| Formula | Space group | Case | Method | Result |
|---|---|---|---|---|
| GaSeCl | Pmmn | - | r2SCAN+D3(BJ) | average volume per atom 22.3 Å³ per atom |
| AgK5O2Se | P4/mmm, no. 123 | -1% uniaxial strain parallel to [001] | r2SCAN+rVV10 | average volume per atom 27.6 Å³ per atom |
| HgLi2SiSTe3 | Cm, no. 8 | - | PBEsol | formation energy from the elements -0.53 eV per atom |
| GaTiH6 | R-3m, no. 166 | - | SevenNet-0 (machine-learned potential) | formation energy from the elements 0.18 eV per atom |